Computed values

initially bare NiSi(010), in the setting Pnma, whose b is the shortest axis, after adsorbing 0.9 S per nm², removal of one surface atom as Ni(g), 1.13 nm² cell; r2SCAN+rVV10 (remark: not checked against measurements; a rebuilt layer, which a real surface needn't reach; an upper bound; the starting surface has a lower form); ΔE_removal at the most favorable site found, with any ligands drawn from the surface 6.12 eV
hydroxylated MgO(111) with 13.1 bridging OH per nm², etch step *Mg + *OH + HI(g) → *Mg-I + H2O(g) (HI turning OH into H2O), 0.91 nm² cell; r2SCAN+rVV10; ΔZPE of reaction (isolated reactants to isolated products) 0.08 eV
ZrSSe/ZrSe2 stack with the upper layer slid 5/6 of the long diagonal away from AbC CaB stacking, ZrSSe uppermost in S-Zr-Se order from the bottom, sites lettered from the bottom, anions in capitals, strained to a common lattice, AbC AbC is at 1/3; r2SCAN+rVV10 (remark: not checked against measurements); E_rel (reference: AbC AbC stacking) 54.58 meV per unit cell; interlayer spacing d (between the facing atomic planes) 3.421 angstrom; potential step (top vacuum minus bottom vacuum) -89.1 mV
Ni3Al [Pm-3m, No. 221], atomic site-swapping disorder, long-range order parameter 0.00, where 1 is ordered and 0 random, begun with parallel moments, atoms at rest, averaged over directions, two spin channels in parallel; r2SCAN + Kubo-Greenwood on PBEsol geometries (remark: not checked against measurements; spin mixing could raise it; any ferromagnetism of this host is weak, and may not be real; this functional tends to overestimate metals' moments); ρ_res 48.3 micro-ohm cm
half-monolayer O on Mo(110), (2×1) structure with O in threefold-coordinated hollow sites, one impact of a neutral 25 eV Ar atom, incident along the normal, aimed at a point 0.1 Å from the middle of the widest gap between the top atoms, on a line that passes 1.57 Å from Mo 0.1 Å below the top and 1.60 Å from Mo 0.1 Å below the top, slab at 0 K; r2SCAN molecular dynamics (remark: not checked against measurements; one trajectory, not a mean); final count N_broken of broken slab bonds 0.00
pristine Ti(0001), ordered monolayer of the thiol C18H38S (R-SH → RS* + ½ H2, R = octadecyl), 5.39 molecules per nm², 2 per cell; optB88-vdW on rev-vdW-DF2 geometries (remark: this kind of calculation missed its lab check; r2SCAN+rVV10's magnetism here may be an artefact; such changes were mostly too negative; noisy by about 0.05 eV; without spin, though the layer may be magnetic); overlayer-induced change in work function ΔW -2.09 eV
amorphous In-Ga-Zn oxide (In:Ga:Zn = 1:2:1), O atom (of those within 4 Å) whose 1s level changes most at an O vacancy holding one H (charge +1); HSE06 ΔSCF on r2SCAN geometries (remark: not checked against measurements; a learned potential made the glass; some sites include a lasting rearrangement of the glass); O 1s binding energy shift scatter (1σ, 24 sites) 0.48 eV
amorphous InZnO_x (In/Zn = 1/2), O atom (bonded to 1 In and 3 Zn; 3.93 Å from the defect) at an O vacancy (charge +2; the missing O was bonded to 2 In and 2 Zn; nearest metals Zn at 2.2 Å, In at 2.5 Å, In at 2.6 Å, Zn at 2.7 Å and Zn at 3.1 Å); LAK on r2SCAN geometries (remark: such values missed their lab check; a learned potential made the glass); ¹⁷O quadrupole coupling constant (C_Q) 2.81 MHz
reaction Ru(C2H5)Cp(CO)2* + O* → Ru(CH3CH)Cp(CO)2* + OH* on Ru(0001) precovered with 5.0 O per nm², 1.59 nm² cell; harmonic transition-state theory on rev-vdW-DF2 (remark: this method missed its lab check on clean surfaces' barriers; may be too fast, as any rise to the separated fragments isn't counted); log10 of the site-normalized forward rate constant in s⁻¹ at unit coverages, 200 °C 2.2; log10 of the site-normalized forward rate constant in s⁻¹ at unit coverages, 300 °C 4.0; log10 of the site-normalized forward rate constant in s⁻¹ at unit coverages, 400 °C 5.3
H2_ad on the RhAl(110) facet terminated by both Al and Rh and already bearing Cl adatoms at an areal density of 6.9 nm⁻², 1.01 nm² cell; rev-vdW-DF2 (remark: this method missed its lab check on clean surfaces); surface binding energy of the adsorbate, Eb (negative if bound) -0.33 eV
N on O's site near the interface of amorphous Al2O3 on β-Ga2O3(-201), 3.3 Å into the β-Ga2O3 from interface 1; TASK (remark: one site in one model; shallow levels aren't counted; a charge that is stable in HSE06 wasn't tried in r2SCAN); favored defect charge state with the Fermi level at EV of β-Ga2O3 4 e; most stable charge state q with Fermi level at the conduction-band minimum of β-Ga2O3 -1 e
near-interfacial O_i defect in an a-HfO2/a-In2O3 stack, 0.0 Å into the amorphous HfO2 from interface 1, bonded to 1 Hf + 2 O at charge +2, bonded to 2 Hf + 1 In at charge -2; r2SCAN meta-GGA (remark: one site in one model; not converged with the cell's size; the same calculation in HSE06 missed its lab check); E(+2/+1) − EV, with EV of amorphous In2O3 0.10 eV
reaction (CH3)2NNH2* → N(CH3)2* + NH2* on Ir(111) precovered with 2.5 Me-amd per nm², 1.61 nm² cell, Me-amd: N,N'-dimethylacetamidinate; rev-vdW-DF2 (remark: this method missed its lab check on clean surfaces' barriers; the clean surface's cell may differ in width); coverage-induced shift of the transition-state energy from its clean-surface value, both relative to the gas phase 0.82 eV
pristine Rh(111), ordered monolayer of the phosphonic acid C6H2F5O3P (R-PO(OH)2 → RPO3H* + ½ H2, R = pentafluorophenyl), 4.02 molecules per nm², 2 per cell; BEEF-vdW on rev-vdW-DF2 geometries (remark: not checked against measurements); SAM formation energy per molecule vs the unfunctionalized surface and gas-phase precursor (negative if exothermic) -1.42 eV; substrate work function before coating 5.36 eV
pristine Co(0001), ordered monolayer of the thiol C11H22S (R-SH → RS* + ½ H2, R = undec-10-enyl), 3.81 molecules per nm², 1 per cell; BEEF-vdW on rev-vdW-DF2 geometries (remark: not checked against measurements); SAM formation energy per molecule vs the unfunctionalized surface and gas-phase precursor (negative if exothermic) -1.93 eV; substrate work function before coating 5.14 eV
cristobalite-like GeSe2 [I-42d], interstitial P, in the growth that favours it most, with chemical potentials relative to the elements of 0 eV for P; r2SCAN+rVV10 with HSE06 band edges (remark: a lower state may be missing; the guest may have taken a host atom's site; not checked against measurements); ΔEf(q = +1) with the Fermi energy at the VBM 0.93 eV
BSG oxide with a 4:15 B-to-Si atomic ratio (simulation cell Si30B8O72), reaction B-O + HCl → B-Cl + H-O of one molecule with one B-O bond, at one 1.37 Å bond picked for a low transition state, with the attacked B bonded to 3 O, and the leaving O to 1 B and 1 Si at an angle of 130° to the bond; PBE0-D3(BJ) on r2SCAN+rVV10 geometries (remark: the glass is a bond-switching model); calculated supercell bandgap at the Γ point prior to insertion of the molecule 8.25 eV; calculated Eg(Γ) of the cell in the reactant complex 8.14 eV
zircon (ZrSiO4), vacancy–hydrogen defect pair (V_{O}–H_{i}), charge 0, spin 1/2, about Cs symmetry, nucleus: Zr with 7 O at 2.14 to 2.29 Å, with the most spin; HSE06 hybrid DFT (remark: hardly checked against measurements for such a metal; this charge is never the stable one; the orbital term is left out, and may be large; the isotropic part lacks core polarization); ⁹¹Zr anisotropic hyperfine coupling constant b (A∥ = a + 2b) -16.2 MHz
bare RuAl(110), ordered monolayer of the alkyne C20H38 (R-C≡CH → RCC* + ½ H2, R = octadecyl), 5.32 molecules per nm², 2 per cell; optB88-vdW on rev-vdW-DF2 geometries (remark: not checked against measurements; r2SCAN+rVV10's magnetism here may be an artefact); SAM formation energy per molecule vs the unfunctionalized surface and gas-phase precursor (negative if exothermic) -4.00 eV
amorphous InGaZnO4 (cooled at 270 K/ps), O atom (bonded to 3 In and 1 Zn; 3.43 Å from the defect) at an O vacancy with one H 4.6 Å away (charge +1; as H on metal; the missing O was bonded to 1 In and 3 Zn; the metals nearest to the vacant site are Zn at 1.9 Å, Zn at 2.3 Å, In at 2.6 Å, Zn at 2.9 Å and Ga at 3.2 Å); HSE06 on r2SCAN geometries (remark: such values missed their lab check; a learned potential made the glass; includes a lasting rearrangement of the glass); ¹⁷O quadrupole coupling constant (C_Q) 3.23 MHz
an O vacancy with added 2 H near the interface of orthorhombic Hf0.5Zr0.5O2(100) on amorphous Al2O3, 0.0 Å into the amorphous Al2O3 from interface 1; r2SCAN meta-GGA (remark: one site in one model; this method missed its lab check); d(O-H), q = +2 0.991 angstrom; oxygen–hydrogen harmonic stretching wavenumber, charge state +2 3208 cm⁻¹; anharmonic O–H stretching frequency, charge state +2 2882 cm⁻¹; harmonic ν̃(O–D) for defect charge +2 2336 cm⁻¹; anharmonic O–D stretching-mode wavenumber (q = +2) 2165 cm⁻¹
AlN, germanium–hydrogen defect pair (Ge_{Al}–H_{i}), charge +1, spin 1/2, about Cs symmetry, nucleus: Al with 4 N at 1.88 to 1.90 Å, 3.96 Å from the atom with the most spin; PBEsol on HSE06 geometries (remark: this charge is never the stable one; the isotropic part lacks core polarization); ²⁷Al isotropic hyperfine coupling constant 32.2 MHz; axial part b of the aluminum-27 hyperfine interaction (A∥ = A_iso + 2b) 2.93 MHz
bare rutile SnO2(110), surface Sn atom (bonded to 5 O, and to N of the adsorbate; 1.3 Å below the adsorbate-free surface's top heavy atom) beside reacted HfCp(NMe2)3 (split into C9H17HfN2 (on O) and C2H6N (on Sn)), coverage 0.78 per nm²; HSE06 ΔSCF on r2SCAN+rVV10 geometries (remark: its lab check passed, but had no case like this; its calibration, in a metal, may not carry over; other products may be lower); binding energy Eb of the tin 3d5/2 level with respect to the vacuum level of the surface without adsorbates (calibrated to one measured line) 492.94 eV
gaseous GeH2(iBu), name: dihydrido(isobutyl)germanium; G0W0@ωB97X-D3(BJ)//ωB97X-D3(BJ) (remark: not checked against measurements); BE of occupied level 1 (levels counted from the highest, degeneracies grouped) 8.0 eV; BE of occupied level 2 (levels counted from the highest, degeneracies grouped) 10.5 eV; BE of occupied level 3 (levels counted from the highest, degeneracies grouped) 10.8 eV; BE of occupied level 4 (levels counted from the highest, degeneracies grouped) 11.6 eV; BE of occupied level 5 (levels counted from the highest, degeneracies grouped) 11.8 eV; BE of occupied level 6 (levels counted from the highest, degeneracies grouped) 12.0 eV